{"formula": "m-HfO2", "case": "hydrogen interstitial, total spin moment of 0 μB in the +1 charge state and 1 μB in the 0 charge state, with a metastable structure in the 0 charge state", "xc": "hybrid DFT (HSE06)", "remark": "one charge is never the lowest (negative U); from an extrapolated curve; such barriers missed their lab check, and real ones can be far lower", "classical electron capture barrier at charge +1 from the configuration coordinate diagram [eV]": 0.09, "Marcus barrier for conduction-band electron capture by the +1 charge state [eV]": 0.11}